DFT results

Ba<sub>3</sub>Mo<sub>2</sub>O<sub>7</sub> (space group I4/mmm, no. 139), biaxially strained by -3% in the (110) plane by DFT-PBEsol -> average DOS within approximately ±0.4 eV of the Fermi level 0.341 states/eV per atom, E<sub>strain</sub> 24.07 meV per atom, average in-plane stress (tensile positive) -9.362 GPa
zinc-blende SiGe, biaxially strained by -0.5% in the (001) plane by DFT-PBE -> theoretical energy band gap 0.5 eV [expt.: Si0.5Ge0.5 (alloy, amorphous): optical gap = 1.43 eV (film, hydrogenated a-Si,Ge:H, about 50 at.% Ge, magnetron sputtered, Tauc plot)]